DFT results

HSE06-D3(BJ)//r2SCAN+rVV10 gives the etch step (*Si)SiH3 + HF(g) → *SiH + SiH3F(g) (HF breaking the last Si-Si back bond) on Si(111), with one H on each top Si atom (1.15 nm² cell) (remark: not checked against measurements) an adsorption energy of the reactant in the initial state, negative when bound of -0.14 eV, an E_rxn, isolated reactants to isolated products of -0.70 eV, a reaction energy with products still adsorbed, relative to the separated reactants of -0.87 eV and a product desorption energy of 0.17 eV. HSE06-D3(BJ)//r2SCAN+rVV10 predicts that the reaction O-Hf(NEtMe)3* + N2H4 → O-Hf(NEtMe)2(NHNH2)* + HNEtMe (co-reactant's ligand exchange; following O-H* + Hf(NEtMe)4 → O-Hf(NEtMe)3* + HNEtMe; the grafted Hf is bonded to one O and one OH of the surface) on α-cristobalite SiO2(101) terminated by 4.9 non-geminal single silanol groups per nm² (1.63 nm² cell) (remark: not checked against measurements) has a ΔE_ads before reaction (negative if bound) of -1.04 eV and an energy of the separated products relative to the separated reactants, at the best site found of -0.25 eV.